Calculated properties

Q: What does HSE06+D3(BJ) give for HfZrPtS6 (space group P3m1, No. 156) (with the lattice vectors of HfTiPtS6)?
A: The calculated band gap is 1.11 eV.

Q: What does DFT-r2SCAN give for CsRb2RhO4 (space group I-4m2) (-1% uniaxial strain along [001])?
A: The calculated band gap is 0.18 eV.

Task: estimate the HSEsol result for Li7Mg5Ni4Ag2 (space group Cm) (-1% biaxial strain in the (001) plane).
Answer: calculated band gap 0.00 eV

Q: What does revPBE0 give for PS3F (space group Pc, No. 7) (+3.6% biaxial strain in (100), no Poisson relaxation)?
A: The calculated band gap is 4.22 eV.

Q: What does SCAN give for Hf2MnIn (space group P4/mmm, No. 123)?
A: The calculated band gap is 0.00 eV.

Task: estimate the DFT-r2SCAN result for beta-oxygen (O) (biaxially strained by -2% in the (0001) plane).
Answer: calculated band gap 2.39 eV

Q: What does OFR2 give for NaLi2AgI4 (space group I-42m, No. 121)?
A: The calculated band gap is 3.30 eV.

Task: estimate the DFT (LDA) result for Nb4Ag (space group I4/m, No. 87) (with the lattice vectors of Mo4Ag).
Answer: calculated band gap 0.00 eV